compound, space group, system, functional, remark, result, experiment
Pt8LaBaB2, P6/mmm, "neutral C at an interstitial site (C_i), 36-atom simulation cell", r2SCAN+D3(BJ), -, density of states within about 0.4 eV of the Fermi energy 0.355 states/eV per atom, -
HgMgTe2, Pmn21, -, r²SCAN, -, heat of formation -0.61 eV/atom, -
PdMgCa, -, "(100)-oriented slab, approx. thickness 14 Å, Sn instead of the outermost Mg", r²SCAN, doubtful, density of states within about 0.2 eV of the Fermi energy 0.431 states/eV per atom, -
Cd3Mg2Se3Te2, R3m, "(11-20) surface, 6.6 Å thin film", HSE, -, valence band maximum below the vacuum level 6.06 eV, -
Cd3Hg2STe4, P1, "(010) surface, 6.7 Å film", HSE, -, average nearest-neighbor distance 2.682 Å; extent of the slab's atomic coordinates along the surface normal 5.095 Å; shortest interatomic distance 2.477 Å, -
SnAg4Se5, I4/m, "(001) surface, 5.5 Å thin film", HISS, -, calculated bandgap energy 0.00 eV, -
RhSc6As2, P-62m, "(10-10) surface, 12.7 Å thin film", GGA-PBEsol, -, density of states within about 0.2 eV of the Fermi energy 1.188 states/eV per atom, -
CuBaAs, P213, "(001) surface, 9.9 Å thin film", HSE, -, EA 1.82 eV, -
CaCu4Zn2, I4/mmm, -, SOGGA, -, density of states within about 0.2 eV of the Fermi energy 0.357 states/eV per atom, -
Cu4O3, I41/amd, "N substituting for O (site 1 of 2), 16.7% N", PBEsol+DMFT, -, largest long-lived d-shell local moment in the paramagnetic state 0.029 Bohr magnetons; largest unscreened (instantaneous) d-shell local moment 0.385 Bohr magnetons, -
SnAgBaNaSe4, I-4, -, optB88-vdW, -, me* 0.20 m₀, -
RhFeTi4, P4/mmm, -, SOGGA11, -, mean atomic volume 15.4 Å³/atom, -
B2 RuV, Pm-3m, "Ca substituting for vanadium (Ca_V), dopant: Ca, 6.25%", r²SCAN, -, density of states within about 0.4 eV of the Fermi energy 1.310 states/eV per atom, -
Ga3InN2Sb2, R3m, -, r²SCAN, -, density of states within about 0.2 eV of the Fermi energy 0.192 states/eV per atom, -
TiGeO4, P21212, "neutral O vacancy defect (VO) (next to 1 Ge and 2 Ti), 24-atom simulation cell", DD-RSH-CAM, -, calculated largest gap near EF 3.408 eV; calculated occupied-unoccupied gap 3.408 eV, -
NiAsO4, I41md, -, r²SCAN, -, heat of formation -1.22 eV/atom, -
IrSc2Lu4O12, P1, -, r²SCAN, -, mean atomic volume 12.3 Å³/atom, -
Ni2HfB2, I4/mmm, -, r²SCAN, -, heat of formation -0.68 eV/atom, -
Ni2FeS4, I41/amd, "neutral Ni on the S site (NiS), 28-atom simulation cell", GGA-PBEsol, -, density of states within about 0.4 eV of the Fermi energy 0.634 states/eV per atom; spin polarisation near the Fermi level -15.51 %; M_tot per cell 2.995 Bohr magnetons; maximum spin magnetic moment on a single atom 1.669 Bohr magnetons, -
PtSnS3Se, Cm, -, r²SCAN, -, calculated bandgap energy 1.37 eV, -
In2Al5As5Sb2, Cm, "neutral Sb vacancy (site 2 of 2), 42-atom cell", AM05, "doubtful: the moment doesn't fit the electron count, so bands are partly filled on this k-mesh", calculated occupied-unoccupied gap 0.000 eV, -
Cu3CsS2, P-3m1, "neutral Cs vacancy defect (VCs), 36-atom host supercell, chemical potentials taken from the elemental phases", vdW-DF3-opt1, -, energy of formation 3.53 eV, -
Hg2U, P6/mmm, "(10-10) surface, 4.4 Å thin film", r²SCAN, -, total magnetic moment per atom 1.40 Bohr magnetons per atom, -
CdMgTe2, Pmc21, "(110) surface, 7.9 Å thin film", HSE, -, valence band maximum below the vacuum level 6.09 eV, -
perovskite scandium chromite, -, "(001) surface, 7.5 Å thin film", HSE, not the ground state, EA 2.97 eV, -
B-tantalum pentoxide, -, -, GW (G₀W₀@PBE), -, calculated largest gap near EF 4.500 eV; calculated occupied-unoccupied gap 4.500 eV, Ta2O5 (phase not stated): band gap 4.2 eV (300 K)
Cu2Zr2GeSiSb2, P-4m2, "neutral Si vacancy defect (VSi), 32-atom host supercell, chemical potentials taken from the elemental phases", SevenNet-l3i5 (machine-learned potential), -, energy of formation 1.41 eV, -
Au3Pd23CuY9, Cm, -, GGA-PBEsol, -, density of states within about 0.4 eV of the Fermi energy 0.477 states/eV per atom, -
Bi5SbTe9, P3m1, "neutral Bi vacancy (site 1 of 5), 45-atom cell", HSE06+D3(BJ), -, calculated largest gap near EF 0.576 eV; calculated occupied-unoccupied gap 0.000 eV, -
Ni5Ir4, I4/mmm, "(110) surface, 5.5 Å thin film", HSE03, doubtful: it includes the strain energy of another functional's geometry, E_surf 2.68 J m-2, -
PbMg2S3, -, "(11-20)-oriented slab, approximately 8 Å thick, indexed in the ordered unit cell, with Hg on the outermost Pb sites", optB86b-vdW, -, valence band maximum below the vacuum level 6.03 eV, -
L21 Co2MnSi, -, "Re substituting for Co (ReCo), 1/16 substitution", GGA-PBEsol, -, lattice parameter a 5.588 Å; mean dopant-site bond length (CN = 8) 2.479 Å; ΔV_atom/V_atom 1.515 %, -